Simulation summary

compound	space group	theory	enthalpy of formation [eV atom⁻¹]
NbW$_3$Rh$_4$Ni$_8$	I4/mmm, tetragonal	r2SCAN	-0.08
Sc$_2$PtSn	P4/mmm, tetragonal	r2SCAN	-0.95